First-principles data

Q: What does DFT-r2SCAN give for an O atom (neighbours Ga at 1.85 Å (which has 4 O), Ga at 1.88 Å (5 O), In at 2.18 Å (5 O); 2.32 Å from the defect) at interstitial H (charge 0; as H on metal; nearest metals In at 2.2 Å, Ga at 2.7 Å, Ga at 2.9 Å, Zn at 3.0 Å and Zn at 3.0 Å) in amorphous multicomponent oxide with In, Ga and Zn cations in a mole ratio of 1:3:2 (remark: a learned potential made the glass; this form is never the stable one in HSE06)?
A: The s contribution to the local spin moment in the PAW sphere is 0.004 electrons and the n_p↑ − n_p↓ within the atomic PAW sphere is 0.069 electrons.

Task: estimate the DFT-r2SCAN result for an In atom (neighbours O at 2.11, 2.16, 2.18, 2.20, 2.24 and 2.28 Å; nearest metal Ga at 2.95 Å; 4.35 Å from the defect) at an O vacancy (charge +1; the missing O was bonded to 3 Ga; nearest metals Ga at 1.8 Å, Ga at 2.3 Å, Ga at 2.7 Å, Ga at 2.9 Å and Ga at 3.0 Å) in In-Ga-O in the amorphous phase (In:Ga at. ratio 1:2) (remark: a learned potential made the glass; it may ionize in a larger cell; this form is never the stable one in HSE06).
Answer: s contribution to the local spin moment in the PAW sphere 0.003 electrons, n_p↑ − n_p↓ within the atomic PAW sphere 0.000 electrons and d spin density integrated over the atom's PAW sphere 0.000 electrons